First-principles data

Calculations on Nb7Mo in P4/mmm with GGA-PBEsol yield a ρ_calc of 9.018 g/cc, a mean nearest-neighbour distance of 2.807 Å, a cell length a of 4.590 Å, a lattice constant c of 6.524 Å and a mean first-shell distance at the Nb site of 2.948 Å.